Task: estimate the HSE result for an O vacancy near the interface of orthorhombic HfO2(100) on amorphous SiO2 (1.8 Å on the HfO2 (orthorhombic) side of interface 1, site bonded to 3 hafnium atoms) (remark: one site in one model; a metastable level; this method missed its lab check).
Answer: Fermi level above the amorphous SiO2 VBM at which charge states 0 and -1 have equal formation energy 5.76 eV, Ec − E(0/-1), amorphous SiO2 1.71 eV, Et − EV (-1/-2, o-HfO2) 4.77 eV, (-1/-2) charge transition level relative to the o-HfO2 CBM, measured downward 1.26 eV, Fermi level above the amorphous SiO2 VBM at which charge states -1 and -2 have equal formation energy 5.34 eV and Ec − E(-1/-2), amorphous SiO2 2.13 eV

Task: estimate the HSE result for a germanium vacancy close to the Ge(001)/SiO2 interface (site with 4 bonded Ge neighbours, 2.0 Å into Ge from interface 1) (remark: one site in one model; one charge is only metastable; not converged with the cell's size; this method missed its lab check).
Answer: Fermi level above the amorphous SiO2 VBM at which charge states -3 and -4 have equal formation energy 4.55 eV and Ec − E(-3/-4), amorphous SiO2 2.92 eV